Calculated properties

Task: estimate the rev-vdW-DF2 result for SiH<sub>3</sub>N(CH<sub>3</sub>)<sub>2</sub>/CO-covered tetragonal MoSi<sub>2</sub>(112) (Si-terminated, 8.1 CO/nm²) (slab area 1.24 × 10⁻¹⁴ cm² per cell) (remark: the surface itself rearranges; the layer rearranges into a lower form than its reference; the layer has a lower arrangement that the search missed; may include a further rebuilding of the surface).
Answer: longest C-N bond length within the adsorbate 1.45 Å, N-Si bond length within the adsorbate 1.74 Å and longest Si-H bond length within the adsorbate 1.50 Å